Calculated properties

| Crystal | Space group | Case | Theory | Result |
|---|---|---|---|---|
| Zr6InGa2N3 | C2/m | on the lattice of Zr6AlGa2N3 | HSE | DOS within ~0.4 eV of EF 0.315 states/eV per atom |
| TaNbN2 | P-62m | - | GGA-PBEsol | DOS within ~0.4 eV of EF 0.113 states/eV per atom; G_Hill 244.1 GPa; Hill Young's modulus EH 594.6 GPa; elastic stiffness coefficient c11 641.8 GPa; elastic stiffness coefficient c12 216.8 GPa; elastic stiffness coefficient c13 153.5 GPa |
| TiC | I4/mmm | - | GGA-PBEsol | DOS within ~0.4 eV of EF 0.161 states/eV per atom; frequency of the highest optical mode at Γ in the computed cell 599.3 cm^-1 |
| W4Si3Ge5 | Imm2 | - | optB88-vdW | DOS within ~0.4 eV of EF 0.239 states/eV per atom |